Simulation summary

| Formula | System | Method | Remark | Result |
|---|---|---|---|---|
| gaseous VMe | name: methylvanadium | ωB97M-V//ωB97X-D3(BJ) | not checked against measurements | IE_v 6.72 eV; vertical electron affinity EA_v 0.63 eV; adiabatic electron affinity EA_ad 0.66 eV; vertical detachment energy (VDE) of the anion 0.66 eV |
| gaseous IrCl(CO)2 | name: dicarbonylchloroiridium | B2GP-PLYP-D3(BJ)//ωB97X-D3(BJ) | not checked against measurements | IE_v 9.77 eV; AIE 9.68 eV; vertical electron affinity EA_v 1.67 eV; adiabatic electron affinity EA_ad 2.16 eV; vertical detachment energy (VDE) of the anion 2.71 eV |
| gaseous SnHBr | name: bromohydridotin | ωB97M-V//ωB97X-D3(BJ) | not checked against measurements | IE_v 9.15 eV; AIE 8.93 eV; vertical electron affinity EA_v 1.32 eV; adiabatic electron affinity EA_ad 1.48 eV; vertical detachment energy (VDE) of the anion 1.56 eV |
| gaseous SiF3(O2CH) | name: trifluoro(formato)silane | CCSD(T)//ωB97X-D3(BJ) | not checked against measurements | IE_v 12.12 eV; AIE 11.42 eV; adiabatic electron affinity EA_ad 0.40 eV; vertical detachment energy (VDE) of the anion 2.55 eV |
| gaseous PH2(OSiMe3) | name: (trimethylsiloxy)phosphine | B2GP-PLYP-D3(BJ)//ωB97X-D3(BJ) | not checked against measurements | IE_v 9.35 eV; AIE 8.22 eV |
| gaseous AuMe(PH3) | name: methyl(phosphine)gold | PBE0-D3(BJ)//ωB97X-D3(BJ) | not checked against measurements | IE_v 8.65 eV; AIE 8.34 eV |
| gaseous Mo(C4H6)(CO)3 | name: (butadiene)tricarbonylmolybdenum | B2GP-PLYP-D3(BJ)//ωB97X-D3(BJ) | not checked against measurements | IE_v 7.87 eV; AIE 7.62 eV; vertical electron affinity EA_v 1.34 eV; adiabatic electron affinity EA_ad 1.70 eV; vertical detachment energy (VDE) of the anion 1.95 eV |
| gaseous SnCl(OEt) | name: chloro(ethoxo)tin | PBE0-D3(BJ)//ωB97X-D3(BJ) | not checked against measurements | IE_v 9.60 eV; AIE 9.04 eV; vertical electron affinity EA_v 0.85 eV; adiabatic electron affinity EA_ad 1.10 eV; vertical detachment energy (VDE) of the anion 1.26 eV |